Simulation summary

crystal & symmetry & system & theory & result & measured \\
\hline
CuAg$_3$V$_4$O$_{12}$ & No. 71 & ε$_{biax}$ = +3% in the (001) plane & PBEsol & strain energy E$_s$ 22.43 meV per atom; mean in-plane stress (negative in compression) 12.01 GPa & - \\
MgHgZnTe$_3$ & No. 44 & - & HLE17 & electron band mass 0.13 m_e & - \\
Li$_2$MgZnN$_2$ & No. 160 & - & HSE06 & electron band mass 0.23 m_e & - \\
silver gallium selenide (AgGaSe$_2$) & No. 43 & - & HSE06 & calculated band gap 1.37 eV & AgGaSe2 (chalcopyrite, I-42d): band gap 1.8 eV (298 K) \\